Computed values

Crystal & System & Functional & Remark & Shortest Al–S bond length for 6-coordinate Al [angstrom] & Maximum Al–S bond length for Al with coordination number 6 [angstrom] & Shortest Al–Se bond length for 6-coordinate Al [angstrom] & Maximum Al–Se bond length for Al with coordination number 6 [angstrom] \\
\hline
α-In2Se3-type Al2SSe2 monolayer ordered S-Al-Se-Al-Se upward & the polar form is the one with its fourfold metal below, uniform polarization reversal at fixed lattice, at the transition state & r2SCAN+rVV10 & not checked against measurements & 2.31 & 2.39 & 2.35 & 3.40 \\